Computed values

formula & case & method & remark & C_Q (e²qQ/h) of ⁶⁷Zn [MHz] \\
\hline
low-density a-InGaZnO4 model with ρ = 5.24 g·cm⁻³ & Zn atom (bonded to 4 O at 1.94 to 2.06 Å) (the higher in coupling of 2 such), quenched structure 4, no defects & r²SCAN with semicore states & such values missed their lab check; a learned potential made the glass & 24.0 \\